Calculated properties

Task: estimate the r2SCAN result for In2Cu2PtNiZr2 [P-4m2].
Answer: free-carrier plasma energy without interband screening 3.21 eV, lowest plasmon energy 13.81 eV, solar absorptance α_s (opaque) 49 %, light transmittance τ_v of a 10 nm layer 30 %, hyperbolic spectral bandwidth Δ(ħω) 0.00 eV and average interband ε₂ between 800 and 2500 nm 27

Q: What does r2SCAN give for Pd9TaSb2 [P4/mmm]?
A: The free-carrier plasma energy without interband screening is 3.21 eV, the lowest unscreened intraband plasma energy over electric-field directions is 2.45 eV, the −Re(ε)/Im(ε) at a wavelength of 633 nm is 0.06, the solar absorptance α_s (opaque) is 41 %, the light transmittance τ_v of a 10 nm layer is 17 % and the hyperbolic spectral bandwidth Δ(ħω) is 0.00 eV.

Q: What does r2SCAN give for Cd5Rh2 [Pbam]?
A: The free-carrier plasma energy without interband screening is 4.06 eV, the lowest unscreened intraband plasma energy over electric-field directions is 2.69 eV, the lowest plasmon energy is 10.47 eV, the −Re(ε)/Im(ε) at a wavelength of 633 nm is 0.04, the solar absorptance α_s (opaque) is 46 % and the light transmittance τ_v of a 10 nm layer is 36 %.

Task: estimate the r2SCAN result for PtMgCa [P-62m].
Answer: free-carrier plasma energy without interband screening 4.19 eV, lowest unscreened intraband plasma energy over electric-field directions 3.93 eV, lowest plasmon energy 9.21 eV, −Re(ε)/Im(ε) at a wavelength of 633 nm 0.58, solar absorptance α_s (opaque) 37 % and light transmittance τ_v of a 10 nm layer 32 %

Task: estimate the r2SCAN result for CuRh2Sr [R3m].
Answer: free-carrier plasma energy without interband screening 3.73 eV, lowest unscreened intraband plasma energy over electric-field directions 1.91 eV, lowest plasmon energy 7.24 eV, solar absorptance α_s (opaque) 47 %, light transmittance τ_v of a 10 nm layer 24 % and hyperbolic spectral bandwidth Δ(ħω) 0.00 eV

Q: What does r2SCAN give for Hg4Ba [I4/mmm]?
A: The free-carrier plasma energy without interband screening is 4.05 eV, the lowest unscreened intraband plasma energy over electric-field directions is 3.67 eV, the lowest plasmon energy is 6.63 eV, the −Re(ε)/Im(ε) at a wavelength of 633 nm is 0.49, the solar absorptance α_s (opaque) is 36 % and the light transmittance τ_v of a 10 nm layer is 25 %.

Task: estimate the r2SCAN result for AgPdMgSr [R3m].
Answer: free-carrier plasma energy without interband screening 5.16 eV, lowest unscreened intraband plasma energy over electric-field directions 4.09 eV, lowest plasmon energy 5.27 eV, −Re(ε)/Im(ε) at a wavelength of 633 nm 1.5, solar absorptance α_s (opaque) 30 % and light transmittance τ_v of a 10 nm layer 54 %

Task: estimate the r2SCAN+rVV10 result for Ba2SiAsP [Pmmn].
Answer: free-carrier plasma energy without interband screening 2.89 eV, lowest unscreened intraband plasma energy over electric-field directions 0.64 eV, lowest plasmon energy 10.81 eV, solar absorptance α_s (opaque) 59 %, light transmittance τ_v of a 10 nm layer 56 % and hyperbolic spectral bandwidth Δ(ħω) 1.33 eV